DFT results

At the r²SCAN molecular dynamics level, the recoil ejection of HfCl4 from the surface of Cl-modified a-HfO2 (O → 2 Cl, 5.0 per nm²), initially bare (outward-normal kick to the whole HfCl4 group incl. shared ligands, 1 Hf-O, 1 Hf-Cl and 1 Cl-Hf bonds to the surface, Hf 1.94 Å below the highest atom, 1.19 nm² cell, 0 K) (remark: not checked against measurements; a learned potential made the glass) shows an estimated outward kinetic energy E_k retained by HfCl4 after ejection by a recoil of 3.451 eV of 0.96 eV and an estimated outward kinetic energy E_k retained by HfCl4 after ejection by a recoil of 5.752 eV of 2.71 eV.